Computed values

At the HSE06 level, the Mn_Mg defect in Gd3 Mg1 O1 (No. 166) (substituted fraction x = 1/6) shows a net μ_spin per cell of 4.559 μ_B and a largest local spin magnetic moment μ_spin of 7.115 μ_B.